First-principles data

formula  space group  system  method  remark  result
MnS2 (0 0 1) surface  Pa-3  5.5 Å film  DFT (LDA)  -  magnetic moment 1.00 Bohr magnetons per atom
B2 TiCo (1 1 0) surface  -  10.5 Å film  vdW-DF  -  electronic DOS in a window of about ±0.2 eV centered on the Fermi energy 0.909 states/eV per atom; spin polarisation in the vicinity of the Fermi level 16.57 %; maximum local spin moment 0.537 μB
RuNiSi4  P4/mmm  -  DFT-PBE  doubtful: it includes the strain energy of another functional's geometry  E_form -0.29 eV per atom
Ti3WAl8  Amm2  neutral Al vacancy (V_Al) (next to 8 Al, 2 Ti and 2 W), 36-atom cell  DFT (r2SCAN)  -  electronic DOS in a window of about ±0.4 eV centered on the Fermi energy 0.459 states/eV per atom
Ag2FeNi3O8  R-3m  -  MACE-MPA-0 (machine-learned potential)  -  elastic stiffness constant C44 26.68 GPa; highest Γ-point phonon frequency of the simulation cell 520.7 cm⁻¹; ν (Hill average) 0.395; longitudinal sound speed in the polycrystalline material 5.441 km s⁻¹; polycrystalline transverse sound velocity 2.268 km s⁻¹; Debye temperature (elastic) 338.4 K
hexagonal-diamond Ge (11-20) surface  -  8.0 Å film, hydrogen-capped  SCAN  -  theoretical electronic band gap 1.61 eV
MnFe2CoNi2 (0 0 1) surface  P2/m  6.1 Å film  DFT-PBE  -  average nearest-neighbor distance 2.436 angstrom; z_max − z_min of the slab's atomic positions 4.075 angstrom; minimum interatomic distance 2.411 angstrom
RuTiO4 (0 1 0) surface  Cmmm  13.3 Å film  DFT (r2SCAN)  doubtful: it includes the strain energy of another functional's geometry  surface energy γ 0.68 J m-2